DFT results

Calculations on the complex formed by C-site S and N at an interstitial site in 4H-silicon carbide (at a hexagonal (h) C lattice site, total spin moment 0 μB in the +1 charge state and 1 μB in the 0 charge state, a metastable rather than ground state in the 0 charge state) with DFT (r2SCAN) (remark: one charge is never the lowest (negative U); from an extrapolated curve; such barriers missed their lab check, and real ones can be far lower) yield a classical thermal barrier for electron capture from the 1D configuration-coordinate model, starting charge state +1 of 0.04 eV, a ΔE<sub>b</sub> for e⁻ capture (Marcus), initial charge state +1 of 0.06 eV and a Marcus barrier for hole capture in charge state 0 of 1.86 eV.